PBEsol run on rhombohedral yttrium iron iodide Y₇FeI₁₂ (space group R-3, rhombohedral), zirconium substitutional on yttrium (Zr(Y)) (6-fold site), 1 out of 14 finished: density of states within about 0.4 eV of the Fermi level = 0.483 states/eV per atom, spin polarisation near the Fermi level = -26.85 %, net spin moment of the cell = 1.002 μB, largest spin moment on one atom = 1.041 μB
GFN1-xTB (tight binding) run on monoclinic silver copper gold iodide AgCuAuI₄ (space group C2, monoclinic) finished: density of states within about 0.4 eV of the Fermi level = 1.182 states/eV per atom
PBEsol run on rhombohedral magnesium platinum gallium oxide Mg₂PtGaO₆ (space group R3, rhombohedral), cadmium substitutional on gallium (Cd(Ga)), 1 out of 4 finished: density of states within about 0.4 eV of the Fermi level = 0.459 states/eV per atom
r²SCAN run on Mn2Fe5Co (space group I4/mmm), Al substituting for Co, 1 in 4 finished: density of states within about 0.4 eV of the Fermi level = 0.807 states/eV per atom, spin polarisation near the Fermi level = -56.25 %, net spin moment of the cell = 86.13 μB, largest spin moment on one atom = 3.337 μB
HSE06 run on HfNi4Al3 (space group P4/mmm), Pb substituting for Al (site 3 of 3), 1 in 12 finished: density of states within about 0.4 eV of the Fermi level = 0.370 states/eV per atom
HISS run on tetragonal Ti-Mn-Fe compound Ti₃MnFe₂ (space group P4/mmm, tetragonal), platinum substitutional on iron (Pt(Fe)), 12.5% Pt-doped finished: density of states within about 0.4 eV of the Fermi level = 0.212 states/eV per atom, spin polarisation near the Fermi level = -7.89 %, net spin moment of the cell = 0.558 μB, largest spin moment on one atom = 1.248 μB
PBEsol run on Nb5Si3 (space group I4/mcm), Sc substituting for Nb (site 3 of 3), 10% Sc finished: density of states within about 0.4 eV of the Fermi level = 0.401 states/eV per atom
LDA run on cubic V₆GeSb (space group Pm-3, cubic) finished: density of states within about 0.4 eV of the Fermi level = 1.204 states/eV per atom
r2SCAN+rVV10 run on Cu6ZnCdSn4O12 (space group I4mm) finished: density of states within about 0.4 eV of the Fermi level = 0.337 states/eV per atom
r2SCAN+SOC run on D022 TaPd3 (space group I4/mmm), Zn substituting for Pd (site 1 of 2), 1 in 27 finished: density of states within about 0.4 eV of the Fermi level = 0.372 states/eV per atom
PBEsol run on monoclinic zirconium aluminum gallium nitride Zr₆Al₂GaN₃ (space group C2/m, monoclinic) finished: density of states within about 0.4 eV of the Fermi level = 0.376 states/eV per atom, shear modulus (Hill average) = 85.11 GPa, Young's modulus (Hill average) = 214.2 GPa, highest zone-centre vibration of the computed cell = 530.8 cm⁻¹, energy of mixing from Zr2GaN and Zr2AlN in the R-3m structure = 3.586 meV/atom, Poisson's ratio (Hill average) = 0.259
r2SCAN+SOC run on orthorhombic Nb-Pd compound Nb₂Pd (space group Fmmm, orthorhombic), molybdenum substitutional on niobium (Mo(Nb)), 1 out of 18 finished: density of states within about 0.4 eV of the Fermi level = 0.683 states/eV per atom